Computed values

Task: estimate the r2SCAN result for AlGeO5Y [Pbam].
Answer: field gradient Vzz (Y) 6.74 ×10²¹ V/m², field gradient's asymmetry (Y) 0.83, field gradient Vzz (Al) 1.09 ×10²¹ V/m², field gradient's asymmetry (Al) 0.53, quadrupole coupling size (Al) 3.87 MHz and highest NQR line (Al) 1.11 MHz

Task: estimate the r2SCAN+U result for Mn15O20Br6 [Fm-3m].
Answer: field gradient Vzz (Br) -3.47 ×10²¹ V/m², field gradient's asymmetry (Br) 0.00, quadrupole coupling size (Br) 25.9 MHz and highest NQR line (Br) 12.9 MHz

Task: estimate the r2SCAN result for AgGa3Y2 [Fmmm].
Answer: field gradient Vzz (Ag) 13.1 ×10²¹ V/m² and field gradient's asymmetry (Ag) 0.03

Q: What does r2SCAN give for B2H10LiN2Na [P-1]?
A: The field gradient Vzz (Na) is -0.46 ×10²¹ V/m², the field gradient's asymmetry (Na) is 0.88, the quadrupole coupling size (Na) is 1.15 MHz, the highest NQR line (Na) is 0.645 MHz, the field gradient Vzz (Li) is -0.186 ×10²¹ V/m² and the field gradient's asymmetry (Li) is 0.18.